First-principles data

crystal	symmetry	case	functional	result
AuIn	Cmmm, No. 65	at 6 GPa	DFT-PBE	density of states within about 0.2 eV of the Fermi level 0.260 states/eV per atom
MnRuPt3Ni3	P4mm, No. 99	+2% biaxial strain in the (001) plane	DFT-PBE	density of states within about 0.2 eV of the Fermi level 1.231 states/eV per atom; spin polarisation near the Fermi level -11.86 %; largest spin moment on one atom 3.629 μB; energy relative to the unstrained cell 7.862 meV/atom; mean in-plane stress, positive in tension 4.482 GPa
Zn3SSe2	P-3m1, No. 164	at 3 GPa	DFT-PBEsol	density of states within about 0.2 eV of the Fermi level 0.229 states/eV per atom
VOCl	-	two-dimensional crystal, +1.2% biaxial strain in its plane	DFT-PBEsol	density of states within about 0.2 eV of the Fermi level 0.773 states/eV per atom; spin polarisation near the Fermi level 99.80 %; largest spin moment on one atom 1.852 μB; energy relative to the unstrained cell 2.633 meV/atom; mean in-plane stress, positive in tension 1.882 N/m